At the PBE+D3(BJ) level, Zr2S3Se (space group P-3m1, no. 164) (same cell size and shape as Mo2S3Se) shows a mean distance to the nearest neighbour of 2.511 Å and a mean distance from the Zr site to its 6 nearest neighbours of 2.532 Å.

At the DFT (r2SCAN) level, InGa4AlSb6 (space group Cm, no. 8) shows a volume of 30.0 Å³ per atom.

According to PBE+D3(BJ), AlCl3 (space group C2/m, no. 12) (-1% (001) biaxial strain) has an energy relative to the unstrained cell of 1.729 meV/atom and a mean in-plane stress, positive in tension of -1.007 GPa.

According to PET-OMat-S (machine-learned potential), RhCo (space group P-3m1, no. 164) has a volume of 12.7 Å³ per atom.

According to DFT (PBE), WTi4C5 (space group R-3m) (+3% biaxial strain in the (10-10) plane) has a lattice constant a of 3.053 Å, a lattice constant c of 38.85 Å, a density of 6.766 g/cm³, a mean distance to the nearest neighbour of 2.164 Å, a shortest distance from W to its first shell of neighbours of 2.176 Å and a longest distance from W to its first shell of neighbours of 2.211 Å.

At the DFT (PBE) level, Pb2NbSnO6 (space group P4/mmm, no. 123) shows a density of 8.491 g/cm³, a mean distance to the nearest neighbour of 2.207 Å, a lattice constant a of 4.135 Å, a lattice constant c of 8.260 Å and a mean distance from the Sn site to its 6 nearest neighbours of 2.096 Å.

At the PBE+D3(BJ) level, CuBr-IV (remark: doubtful) shows a mean electronic relative permittivity of 5.633 and a long-wavelength refractive index (mean over directions) of 2.373. Experimentally, CuBr (F-43m) has an electronic permittivity of 4.08 (square of refractive index). Experimentally, CuBr (zincblende, F-43m) has a refractive index of 2.16 (single crystal, at 535 nm, 298 K).

At the PBE+D3(BJ) level, CaAsTe3 (space group R-3, no. 148) shows a formation energy of -0.51 eV per atom.